{"compound": "pristine Cu(111)", "system": "reaction Ru(tmm)(CO)3 → Ru(tmm)(CO)2* + CO* (Ru(tmm)(CO)3 = tricarbonyl(trimethylenemethane)ruthenium) at a full inhibitor layer of butyl(dimethylamino)dimethylsilane (bound by SiMe2(nBu)(NMe2) → SiC8H20N* + ½ H2; 1.3 per nm²), less one molecule per cell,, at a gas pressure of 10 Pa, in a 1.48 nm² simulation cell", "method": "transition-state theory on r2SCAN+rVV10", "remark": "not checked against measurements; the product can fall back, so it assumes a further step that takes 1 s; with estimated vibrations", "log10(r_net / s⁻¹) per site at 150 °C, competing reactions neglected": 4.1, "log10(r_net / s⁻¹) per site at 250 °C, competing reactions neglected": 1.9, "log10(r_net / s⁻¹) per site at 350 °C, competing reactions neglected": -0.5}
{"compound": "pristine W(110)", "system": "reaction Mo(cht)(CO)3 → C10H7MoO3* + H* (by C-H scission; Mo(cht)(CO)3 = tricarbonyl(cycloheptatriene)molybdenum) at a full inhibitor layer of butanal (bound by butanal → C4H7O* + ½ H2; 4.0 per nm²), less one molecule per cell,, at a gas pressure of 10 Pa, in a 1.48 nm² simulation cell", "method": "transition-state theory on r2SCAN+rVV10", "remark": "not checked against measurements; the inhibitors move aside, over an unknown barrier; with estimated vibrations", "log10(ν / s⁻¹) of the reaction out of the adsorbed state at 250 °C": 13.1, "log k (base 10, k in s⁻¹) for the surface reaction from the adsorbed state at 250 °C": -17.0}
{"compound": "bare amorphous HfO2 surface", "system": "methoxo(methyl)bis(methylcyclopentadienyl)hafnium adsorbed, at a gas pressure of 10 Pa, in a 1.19 nm² simulation cell", "method": "transition-state theory on optB88-vdW//r2SCAN+rVV10", "remark": "not checked against measurements; crowded by its periodic images; one patch of a glass that a learned potential made; the adsorbed molecule has a nearly broken bond", "log10(equilibrium coverage) of the molecularly adsorbed species at 250 °C, as a fraction of sites and with reactions neglected": 0.0}
{"compound": "bare TiN(100)", "system": "reaction [C6H5N]H* + Mn(iPr-amd)2 → [C6H5N]Mn(iPr-amd)* + HiPr-amd (Mn(iPr-amd)2 = bis(N,N'-diisopropylacetamidinato)manganese) at a full inhibitor layer of aniline (bound by aniline → C6H6N* + ½ H2; 4.5 per nm²), less one molecule per cell,, 1.78 nm² cell", "method": "r2SCAN+rVV10", "remark": "not checked against measurements; the separated products may be too high", "reaction energy from the separated reactants to the separated products [eV]": 1.00}
{"compound": "amorphous SiO2 with 4.1×10¹⁴ OH/cm²", "system": "reaction O-[C3H9Si]* + Ta(NtBu)(NMe2)3 → O-Ta(NtBu)(NMe2)2* + [C3H9Si]NMe2 (Ta(NtBu)(NMe2)3 = (tert-butylimido)tris(dimethylamido)tantalum) at a full inhibitor layer of (dimethylamino)trimethylsilane (bound by SiMe3(NMe2) + H* → SiC3H9* + C2H7N; 2.8 per nm²), simulation cell cross-section 1.45 nm²", "method": "HSE06-D3(BJ)//r2SCAN+rVV10", "remark": "not checked against measurements; from a constrained structure, not a true saddle; one patch of a glass that a learned potential made; the slab has a lower form", "TS energy relative to separated reactants [eV]": 2.02, "transition-state energy relative to the adsorbed state [eV]": 2.78}